Task: estimate the r2SCAN result for Sc(HPO4)(H2PO4)·H2O in P21/c.
Answer: single-crystal elastic constant C11 93.0 GPa, single-crystal elastic constant C12 8.8 GPa, single-crystal elastic constant C13 24.4 GPa, single-crystal elastic constant C22 32.6 GPa, single-crystal elastic constant C23 16.3 GPa and single-crystal elastic constant C33 63.5 GPa

Task: estimate the r2SCAN result for PdAg2Au3 in Fddd.
Answer: ΔHf -0.09 eV per atom

Q: What does r2SCAN+rVV10 give for TbYGeBr2 in P3m1?
A: The electron effective mass in the ab plane is 0.23 m0 and the electron m* (∥ c) is 1.1 m0.

Task: estimate the r2SCAN result for Cr6BC3 in Amm2.
Answer: calculated bandgap energy 0.00 eV